{"formula": "titanium disulfide (TiS2)", "sg": "P6_3mc, no. 186", "xc": "SCAN", "remark": "doubtful: the gap is so narrow that the bands may be inverted", "harmonic average of the effective mass of holes over crystal directions [m_e]": 0.226}
{"formula": "AlGaIn4P6", "sg": "Cm, no. 8", "xc": "r2SCAN", "harmonic average of the effective mass of holes over crystal directions [m_e]": 0.219}
{"formula": "NiPt2Si3Zr3", "sg": "P3m1, no. 156", "xc": "WC", "harmonic average of the effective mass of holes over crystal directions [m_e]": 1.210}
{"formula": "carbon diselenide (CSe2)", "sg": "P4_2/mnm, no. 136", "case": "external pressure of 4.5 GPa", "xc": "LDA", "remark": "doubtful", "harmonic average of the effective mass of holes over crystal directions [m_e]": 0.452}
{"formula": "C16H22O8", "sg": "P-1, no. 2", "case": "external pressure of 3 GPa", "xc": "r²SCAN+D3(BJ)", "remark": "doubtful: two programs disagree under rVV10", "harmonic average of the effective mass of holes over crystal directions [m_e]": 2.054}
{"formula": "CdSc2S4", "sg": "R-3m", "xc": "HLE16", "harmonic average of the effective mass of holes over crystal directions [m_e]": 1.293}
{"formula": "copper zinc germanium sulfide (Cu2ZnGeS4)", "sg": "Ama2, no. 40", "xc": "r2SCAN", "harmonic average of the effective mass of holes over crystal directions [m_e]": 0.411, "configurational energy (I-42m ordering taken as zero) [meV atom⁻¹]": 3.766}
{"formula": "ordered Sc0.4In0.2Ga0.4N", "sg": "R3m, no. 160", "xc": "PBEsol", "harmonic average of the effective mass of holes over crystal directions [m_e]": 0.479}
{"formula": "hexagonal cadmium telluride", "case": "(10-10) in-plane biaxial strain of -0.8%", "xc": "GLLB-SC", "harmonic average of the effective mass of holes over crystal directions [m_e]": 0.261, "measured": "unstrained CdTe (zincblende, F-43m): hole mass = 0.66 m_e"}
{"formula": "dolomite C2CaMgO6", "sg": "R-3, no. 148", "case": "uniaxial [11-20] strain of +1.6%", "xc": "optB88-vdW", "remark": "doubtful", "harmonic average of the effective mass of holes over crystal directions [m_e]": 3.853}
{"formula": "GeSe2", "sg": "P41212", "xc": "PBEsol", "harmonic average of the effective mass of holes over crystal directions [m_e]": 0.572, "median photon energy of the optical transitions [eV]": 3.885}
{"formula": "Br4CsF2RbV", "sg": "I-4m2, no. 119", "xc": "r2SCAN", "harmonic average of the effective mass of holes over crystal directions [m_e]": 4.248, "largest on-site spin moment [μ_B]": 0.983}
{"formula": "C2H8ClNOGe", "sg": "P-1", "case": "at 1.5 GPa", "xc": "rVV10", "harmonic average of the effective mass of holes over crystal directions [m_e]": 2.712}
{"formula": "BiCu2LaO2Se2", "sg": "P4mm, no. 99", "xc": "PBEsol+U", "remark": "doubtful: the gap is so narrow that the bands may be inverted", "harmonic average of the effective mass of holes over crystal directions [m_e]": 0.991}
{"formula": "Al2MgS2Se2", "sg": "C2, no. 5", "xc": "WC", "harmonic average of the effective mass of holes over crystal directions [m_e]": 1.225}
{"formula": "Ag2Rb2Se4Ti", "sg": "C222, no. 21", "xc": "r2SCAN", "harmonic average of the effective mass of holes over crystal directions [m_e]": 0.726, "median photon energy of the optical transitions [eV]": 4.957}
{"formula": "O6ScSn2Ta", "sg": "Fm-3m, no. 225", "xc": "SCAN+rVV10", "harmonic average of the effective mass of holes over crystal directions [m_e]": 0.404, "median photon energy of the optical transitions [eV]": 5.569}
{"formula": "ordered GaSe0.5S0.5", "sg": "P2/m, no. 10", "case": "uniaxial [010] strain of +1%, laterally clamped", "xc": "AK13", "harmonic average of the effective mass of holes over crystal directions [m_e]": 0.839}
{"formula": "Sn2BO3Br", "sg": "P321", "xc": "LAK", "harmonic average of the effective mass of holes over crystal directions [m_e]": 1.155}
{"formula": "CaI4Na2", "sg": "C2/m, no. 12", "xc": "HSEsol", "remark": "doubtful", "harmonic average of the effective mass of holes over crystal directions [m_e]": 0.910}
{"formula": "Bi2WO6", "sg": "Aea2", "case": "-4.5% biaxial strain in the (001) plane, other dimensions held", "xc": "r2SCAN", "remark": "doubtful", "harmonic average of the effective mass of holes over crystal directions [m_e]": 1.779}
{"formula": "C3N6Y2", "sg": "C2/m, no. 12", "case": "(001) in-plane biaxial strain of +1.2%", "xc": "PBEsol", "remark": "doubtful", "harmonic average of the effective mass of holes over crystal directions [m_e]": 1.456}
{"formula": "BaLu2O6Sr2", "sg": "I4/mmm, no. 139", "case": "lattice parameters set to BaSr2Sc2O6 values", "xc": "SCAN+rVV10", "harmonic average of the effective mass of holes over crystal directions [m_e]": 2.075}
{"formula": "ordered Ba0.5Sr0.5Ge2O3", "sg": "Amm2, no. 38", "xc": "rSCAN", "harmonic average of the effective mass of holes over crystal directions [m_e]": 0.485}
{"formula": "C3H9Br2ISe", "sg": "C2/c, no. 15", "xc": "r2SCAN", "remark": "doubtful", "harmonic average of the effective mass of holes over crystal directions [m_e]": 9.177}
{"formula": "thortveitite (scandium disilicate)", "sg": "C2/m, no. 12", "xc": "PBEsol", "remark": "doubtful", "harmonic average of the effective mass of holes over crystal directions [m_e]": 3.146}
{"formula": "C6H3I3", "sg": "P2_12_12_1, no. 19", "case": "external pressure of 1.5 GPa", "xc": "r2SCAN", "remark": "doubtful", "harmonic average of the effective mass of holes over crystal directions [m_e]": 1.354}
{"formula": "C4Cl6", "sg": "C2/m, no. 12", "case": "external pressure of 3 GPa", "xc": "HSE06+D3", "remark": "doubtful", "harmonic average of the effective mass of holes over crystal directions [m_e]": 1.506}
{"formula": "Au2ZnSiS4", "sg": "Pc", "xc": "N12", "harmonic average of the effective mass of holes over crystal directions [m_e]": 0.878}
{"formula": "carbon dioxide (CO2)", "sg": "Pa-3, no. 205", "case": "external pressure of 1 GPa", "xc": "HSE06+D3", "remark": "doubtful", "harmonic average of the effective mass of holes over crystal directions [m_e]": 4.232}
{"formula": "CsVN2", "sg": "Fd-3m", "xc": "r2SCAN", "remark": "doubtful", "harmonic average of the effective mass of holes over crystal directions [m_e]": 0.288}
{"formula": "HKP", "sg": "P1, no. 1", "xc": "PBEsol+D3(BJ)", "remark": "doubtful", "harmonic average of the effective mass of holes over crystal directions [m_e]": 1.785}